DFT results

compound; space group; method; remark; calculated minimum direct band gap [eV]
CrCaCl₄; I4/mcm, no. 140; r2SCAN+U+rVV10; -; 2.42
AgTlTe; R-3m, no. 166; hybrid DFT (HSE06); -; 1.48
AuZnRbS₂; Cmme, no. 67; hybrid DFT (HSE06); -; 2.65
GaZnCsS₃; C222₁, no. 20; hybrid DFT (HSE06); -; 3.95
Na₅KO₃; P3m1, no. 156; hybrid DFT (HSE06); -; 2.78
Rb2KCrF6; Fm-3m; r2SCAN+U; -; 4.27
CaLi₂I₄; Pmn2₁, no. 31; hybrid DFT (HSE06); -; 4.32
AlGaPoTe₄; I-4, no. 82; hybrid DFT (HSE06); -; 2.06
Li2CuVO4; Pmn21; DFT (r2SCAN); -; 1.62
ordered Cs₀.₅K₀.₅VF₃; P6₃/mmc, no. 194; r2SCAN+U; -; 3.09
Li3Bi; R3m; DFT (r2SCAN); -; 1.25
GeAsF₇; R3m, no. 160; rev-vdW-DF2; -; 4.79
PdMgRb₂F₆; I4/mmm, no. 139; hybrid DFT (HSE06); -; 3.54
Tl4HgTe3; I222; hybrid DFT (HSE06); -; 0.73
PrAcN2; Pna21; hybrid DFT (HSE06); 4f levels left out; 1.81
LuLiI₄; P2/c, no. 13; DFT (r2SCAN); -; 3.60